{"compound": "Ge(110)-H surface", "system": "neutral Bi atom on Ge's site, 1.36 nm² cell", "method": "r²SCAN+rVV10", "remark": "this method missed its lab check", "segregation energy from the sixth atomic layer to the top atomic layer, negative if favourable [eV]": -0.24, "6th-to-2nd-layer segregation energy, negative when segregation is favoured [eV]": -0.16, "segregation energy from the 6th to the 3rd atomic layer, negative if favorable [eV]": -0.01, "E(layer 4) − E(layer 6) [eV]": -0.02, "energy of segregation from the sixth to the first atomic layer, with the H on the top-layer site released as ½ H₂ gas (negative if favourable) [eV]": -1.70}